Calculated properties

[hybrid DFT (HSE06)] IGZO (#10), N_O–V_Zn complex, Ga and Zn ordered in rows, charge -2, spin 1/2, on the O site with 2 Ga and 2 Zn at a mean 2.03 Å, about Cs symmetry, nucleus: Zn with 1 N at 1.95 Å and 4 O at 2.00 to 2.15 Å, 1.95 Å from the atom with the most spin (remark: the isotropic part lacks core polarization): smallest-magnitude principal value of the ⁶⁷Zn hyperfine tensor = -27.8 MHz, principal component of A(⁶⁷Zn) with the second-largest absolute value = -28.9 MHz, ⁶⁷Zn HFC tensor eigenvalue of greatest magnitude = -32.2 MHz
[LAK on r2SCAN geometries] amorphous In-Ga-Zn oxide (In:Ga:Zn = 1:3:2), In atom (bonded to 5 O; 2.71 Å from the defect) at an O vacancy holding one H (charge +1; as H on metal; the missing O was bonded to 1 In and 2 Ga; nearest metals Ga at 1.9 Å, Ga at 1.9 Å, In at 2.7 Å, Zn at 3.4 Å and In at 3.5 Å) (remark: such values missed their lab check, which had only other elements; a learned potential made the glass): ¹¹⁵In NQCC (C_Q) = 417 MHz
[LAK ΔSCF on r2SCAN geometries] a-InZnO (In:Zn = 1:1), In atom (with a share of the trapped electrons; neighbours O at 2.13, 2.18, 2.18 and 2.45 Å; nearest metal In at 2.80 Å; 5.24 Å from the defect) at interstitial H (charge -1; as a hydroxyl; nearest metals In at 2.6 Å, In at 2.6 Å, Zn at 2.7 Å, In at 2.7 Å and Zn at 2.7 Å) (remark: not checked against measurements; a learned potential made the glass; the structure isn't a minimum in HSE06; it may ionize in a larger cell; metals trap two of the electrons, and in HSE06 such forms are almost never as stable as charge +1; includes a lasting rearrangement of the glass; without the cell's charged background, about 0.2 eV higher per unit of positive charge): ΔE_B(In 3d) with respect to the pristine-film In average = -0.56 eV
[DFT (PBEsol)] Bi_3 cluster on the clean Ta-terminated θ-TaN(0001) surface, lowest-energy structure found, unreacted with the surface (remark: the same calculation in r2SCAN+rVV10 missed its lab check): cluster binding energy per atom vs. separated adatoms on the surface (positive = bound) = -0.09 eV, binding energy of one atom to the rest of the adsorbed cluster, relative to an isolated adatom (positive if bound) = 0.09 eV, E_b/n relative to isolated gas-phase atoms (positive = bound) = 4.87 eV